Simulation summary

* P in place of Si at the interface of SiO2 on Si(001), rough model, 1.69×10¹⁴ per cm²: HSE06 (remark: another sort of site lies lower; a nearly equal site gives another shift; includes band bending; an idealized interface; this method failed its lab check) potential step from the dopant (rise of SiO2's bands against Si's) -0.63 eV
* In in place of Ge or Si at the interface of SiO2 on Si0.75Ge0.25(001), 1.66×10¹⁴ per cm²: HSE06 (remark: includes band bending; an idealized interface; this method failed its lab check) potential step from the dopant (rise of SiO2's bands against Si0.75Ge0.25's) 0.22 eV
* Ga replacing Si at the interface between Si(001) and SiO₂, graded interface structure, 0.42×10¹⁴ per cm²: r2SCAN (remark: includes band bending; an idealized interface; this method failed its lab check) potential step from the dopant (rise of SiO2's bands against Si's) 0.27 eV
* Al substituting for Ge at the interface between GeO₂ and the Ge(111) substrate, 1.79×10¹⁴ per cm²: r2SCAN (remark: a nearly equal site gives another shift; includes band bending; an idealized interface; this method failed its lab check) potential step from the dopant (rise of GeO2's bands against Ge's) 1.43 eV